- tetragonal BaTiO<sub>3</sub> (P4mm, no. 99), Ru on the Ti site, using elemental reference phases for the atomic chemical potentials: rev-vdW-DF2 with HSE06 band edges (remark: the perfect host is probably unstable at 0 K; not checked against measurements) formation energy with the Fermi level at midgap 6.54 eV, most stable charge state with the Fermi level at midgap 1 e
- wurtzite GaN, N antisite on the Ga site, global-minimum configuration found for each charge state: HSE (remark: a charge isn't stable at this strain; not checked against measurements) thermodynamic transition level ε(+2/+1) relative to the valence band maximum under +2% biaxial strain in the (001) plane 1.878 eV
- Ag in place of one Mo atom 4.4 Å below the Mo(110) surface: rev-vdW-DF2 Ag height above the topmost atoms of the clean surface -4.37 angstrom, Δr(Ag) relative to the lattice site 0.00 angstrom, Ag–Mo NN distance 2.78 angstrom, Bader charge of the silver atom -0.59 e, maximum atomic displacement d<sub>max</sub> in the host 0.06 angstrom
- Co–I bond scission of CoI* to Co* + I* over the Si termination of CoSi<sub>2</sub>(111): rev-vdW-DF2 Co-I bond length in the transition state (breaking bond) 4.16 angstrom, absolute value of the transition-state imaginary frequency, frozen slab 9 cm-1, total net Bader charge of the adsorbed species in the TS geometry -0.71 e, ZPE correction to the forward barrier 0.00 eV
- In-Ga-Zn oxide (amorphous, 1:1:2 metal atomic ratio), O atom (bonded to 3 In and 1 Ga; to 2 In and 1 Ga without the defect; 2.59 Å from the defect) at interstitial H (charge -1; as a hydroxyl; nearest metals Ga at 2.3 Å, Zn at 2.4 Å, Zn at 2.5 Å, Ga at 2.6 Å and In at 2.8 Å): r²SCAN (remark: such values missed their lab check; a learned potential made the glass; metals trap two of the electrons, and in HSE06 such forms are almost never as stable as charge +1; includes a lasting rearrangement of the glass) nuclear quadrupole coupling constant C_Q of ¹⁷O 3.35 MHz, EFG tensor asymmetry 0.55
- p(2×2)-O/Ir(111) (0.25 ML, fcc hollow), surface O atom (bonded to Ir, and to P of the adsorbate; 0.9 Å above the adsorbate-free surface's top heavy atom) beside reacted PCl3 (split into Cl2P (on Ir and O) and Cl (on Ir)), surface coverage 0.98 nm⁻²: r²SCAN on r²SCAN+rVV10 geometries (remark: other products may be lower) ground-state Bader charge of O -1.30 e, O Bader charge (core-hole state, incl. hole charge) -0.83 e
- antipolar orthorhombic (Pbca) Hf0.5Zr0.5O2 with Ga on 6.25% of the cation sites and compensating vacancies on 1.56% of the O sites, clamped to the polar phase's (001) plane at -3% biaxial strain, in its own lowest orientation, one quasi-random Hf15Zr15Ga2O63 cell: HSE06 on r²SCAN+rVV10 geometries (remark: not checked against measurements) calculated E<sub>gap</sub> (counting any defect levels) 5.19 eV
- reaction cyclo[C(CH3)(SiH3)CHCHCHCH]* → (MeCp)* + SiH3* on Sc/Si-terminated ScSi(010) (axes c < a < b): harmonic transition-state theory on rev-vdW-DF2 (remark: this method missed its lab check on barriers; the program warned about an electronic state; it probably has a faster way to split) log10 k<sub>fwd</sub> (s⁻¹) at 200 °C 8.9, log10 k<sub>fwd</sub> (s⁻¹) at 300 °C 9.7, log10 k<sub>fwd</sub> (s⁻¹) at 400 °C 10.3, log10 k<sub>b</sub> (s⁻¹ per site, unit coverages) at 300 °C -1.5, log10 of the reaction probability per incident gas molecule at 300 °C 0.0
- uncoated TiN(100) substrate, ordered monolayer of the phosphonic acid C6H7O3P (R-PO(OH)2 → RPO3* + H2, R = phenyl), 1-molecule cell, 3.74 molecules/nm²: optB88-vdW on rev-vdW-DF2 geometries (remark: not checked against measurements; noisy by about 0.05 eV) work function of the unfunctionalized surface 3.20 eV
- 4H-SiC(0001), with one H on each top Si atom, after replacing 1.0 H per nm² by F, reaction H(surface) + 1/2 F2(g) → F(surface) + 1/2 H2(g), 0.98 nm² cell: r²SCAN+rVV10 (remark: this method missed its lab check on metals; on the hexagonally stacked one of this polytype's two terraces) mean energy change of the reaction on going from zero to this coverage -4.22 eV
- surface reaction CH<sub>3</sub>CHCH<sub>2</sub>_ads → CH<sub>3</sub>CHCH_ads + H_ads on CoSi(100), Co/Si termination: rev-vdW-DF2 (remark: not checked against measurements) ΔE of reaction with adsorbates at infinite separation 0.10 eV
- monoclinic HfO<sub>2</sub> (P2<sub>1</sub>/c, no. 14), Ca on the Hf site, M<sub>tot</sub> = 0 μ_B at q = 0, M<sub>tot</sub> = 1 μ_B at q = -1, metastable state at q = -1: HSE (remark: one charge is never the lowest (negative U); the carrier changes its orbital on the way; one vibration describes it poorly; the host also self-traps holes; from an extrapolated curve; such barriers missed their lab check, and real ones can be far lower) Marcus activation energy for hole capture by the defect in charge state -1 0.27 eV